{"formula": "Ni at the Ru(0001)/TiN(111) coincidence interface with N-terminated TiN", "case": "most stable site, solute coverage 1 atom per 1.01 nm², 16:13 coincidence cell, 13.9° rotation, TiN strained 0.3% and 0.3%", "xc": "r²SCAN", "remark": "an idealized interface, with no sites tried inside the TiN", "closest Ni-N separation at the solute atom [Å]": 1.98, "closest Ni-Ru separation at the solute atom [Å]": 2.58, "q_Bader of the Ni solute [e]": 0.24, "Hirshfeld magnetic moment of the Ni solute [Bohr magnetons]": 0.00, "Voronoi volume of the Ni solute [Å³]": 12.5}